Computed values

r2SCAN gives EuLaPt2Zn2 in No. 164 a density of states within about 0.2 eV of the Fermi level of 0.736 states/eV per atom, a spin polarisation near the Fermi level of 22.61 % and a largest spin moment on one atom of 6.831 μB.
HSE06 gives YGa2Ge2 in I4/mmm a density of states within about 0.2 eV of the Fermi level of 0.289 states/eV per atom.
r2SCAN+D3(BJ) predicts that H2Sb2ZrO6 in No. 164 has a calculated smallest direct gap of 3.996 eV.
LDA gives RbKAu4P2 in No. 82 a mean electron effective mass of 0.10 m_e.
PET-MAD-S 1.6 (machine-learned potential) predicts that ScIn2AlN4 in No. 65 has a shear modulus (Hill average) of 125.4 GPa, a Young's modulus (Hill average) of 314.4 GPa, a Poisson's ratio (Hill average) of 0.254, a longitudinal speed of sound in a polycrystal of 7.571 km/s, a transverse speed of sound in a polycrystal of 4.349 km/s and an elastic Debye temperature of 642.8 K.
HSE06 predicts that RbLiSnCl6 in No. 149 has a calculated band gap of 4.47 eV.
r2SCAN gives ScGaN2 in Cm (+1% uniaxial strain along [010]) a volume of 12.5 Å³/atom.
BEEF-vdW predicts that TaNbAgCl12 in No. 1 has a volume of 28.8 Å³/atom.